Calculated properties

Calculations on orthorhombic Ge2 Mg6 Si1 (Immm) with r2SCAN yield a lattice thermal conductivity in its best direction at 300 K by the Boltzmann equation in r2SCAN of 7.11 W/(m K) and a rise in the lattice thermal conductivity in r2SCAN at 300 K with one isotope of each element of 4.8 %. Calculations on tetragonal Cu2 Mg1 Sn1 Te4 (I$\bar{4}$2m) with r2SCAN+rVV10 yield a lattice thermal conductivity in its best direction at 300 K by the Boltzmann equation in r2SCAN of 6.43 W/(m K). With r2SCAN+rVV10, we obtain for Te1 Zn1 a lattice thermal conductivity in its best direction at 300 K by the Boltzmann equation in r2SCAN of 20.38 W/(m K). With r2SCAN+D4, we obtain for rhombohedral Al1 Se1 (R3m) a lattice thermal conductivity in its best direction at 300 K by the Boltzmann equation in r2SCAN of 36.76 W/(m K).